compound	space group	case	observed	theory	remark	calculated energy band gap [eV]
ordered Sc₀.₂₅In₀.₇₅N	Pm3̄m	-	-	PBE0	doubtful: the step to a band edge, which was taken from another method's bands, may not hold here	1.68
ordered GaP₀.₇₅As₀.₂₅	Amm2	at a pressure of 3 GPa	GaP0.75As0.25 (alloy, F-43m): band gap 2.12 eV (300 K, indirect, single-crystal epitaxial film, optical measurement)	GW (G0W0@PBEsol)	-	1.89